Computed values

According to DFT (r2SCAN), a defect pair of a Cd-for-In substitution and a C-for-P substitution in zinc-blende indium(III) phosphide [F-43m, #216] (charge -1, C3v symmetry, local vibrational mode: the 2nd highest of 2) (remark: may depend on the cell's size and k-points; may lie within the host's longitudinal optical band) has a share of the mode's kinetic energy (on the defect's C) of 0.46 and an angle of the motion from a ⟨111⟩ direction (for the defect's C) of 0 degrees.